Simulation summary

Calculations on BaHgF4 [R-3m] with GGA-PBEsol yield a lowest optical phonon at the zone centre (negative if imaginary) of 47.86 cm⁻¹. Calculations on In2BPSb2 [P3m1] with PET-OMAD-S (machine-learned potential) yield a lowest optical phonon at the zone centre (negative if imaginary) of 35.24 cm⁻¹. With GGA-PBE, we obtain for ordered W0.75Mo0.25O3 [P4] (under biaxial strain of -3% in the (001) plane) a lowest optical phonon at the zone centre (negative if imaginary) of -123.1 cm⁻¹. Calculations on GeSn4C [Cm] with PET-MAD-S 1.6 (machine-learned potential) yield a lowest optical phonon at the zone centre (negative if imaginary) of 51.44 cm⁻¹. Calculations on zinc blende CuCl [F-43m] (under biaxial strain of +0.75% in the (110) plane) with CHGNet 0.3.0+D3(BJ) (machine-learned potential) yield a lowest optical phonon at the zone centre (negative if imaginary) of 155.7 cm⁻¹. Calculations on MgGeN2 [I-42d] with GGA-PBEsol yield a lowest optical phonon at the zone centre (negative if imaginary) of 249.4 cm⁻¹, a mean electronic relative permittivity of 5.098, a long-wavelength refractive index (mean over directions) of 2.258 and a birefringence (extraordinary less ordinary index) of 0.091. With PET-OMat-S (machine-learned potential), we obtain for RuPdNiSi6 [P3m1] a lowest optical phonon at the zone centre (negative if imaginary) of 56.47 cm⁻¹. With GGA-PBEsol, we obtain for SrSn2As2 [R-3m] (+1.6% biaxial strain in the (0001) plane, other dimensions held) a lowest optical phonon at the zone centre (negative if imaginary) of 59.98 cm⁻¹. With PET-OMAD-S (machine-learned potential), we obtain for ordered Zr0.5Ti0.5O2 [Cmmm] (under +1.5% shear between [100] and [010]) a lowest optical phonon at the zone centre (negative if imaginary) of -176.8 cm⁻¹. With MACE-MPA-0+D3(BJ) (machine-learned potential), we obtain for BaSnHfTiO6 [F-43m] a lowest optical phonon at the zone centre (negative if imaginary) of -130.3 cm⁻¹. Calculations on Cu3Co [Imm2] with MACE-MPA-0 (machine-learned potential) yield a lowest optical phonon at the zone centre (negative if imaginary) of 104.0 cm⁻¹. Calculations on a 2D sheet of ordered GaSe0.5S0.5 with PBEsol+D3(BJ)-ATM+SOC yield a lowest optical phonon at the zone centre (negative if imaginary) of 60.56 cm⁻¹. Calculations on WNi2Al [Fm-3m] with GGA-PBEsol yield a lowest optical phonon at the zone centre (negative if imaginary) of 153.4 cm⁻¹. Calculations on Y2BiNbO7 [Imma] with MACE-MPA-0 (machine-learned potential) yield a lowest optical phonon at the zone centre (negative if imaginary) of -130.8 cm⁻¹. With GGA-PBE, we obtain for Pb2ZrSnO6 [I4mm] a lowest optical phonon at the zone centre (negative if imaginary) of -77.66 cm⁻¹. Calculations on hcp Rh [P63/mmc] (at 6 GPa) with MEAM (force field) yield a lowest optical phonon at the zone centre (negative if imaginary) of 175.5 cm⁻¹.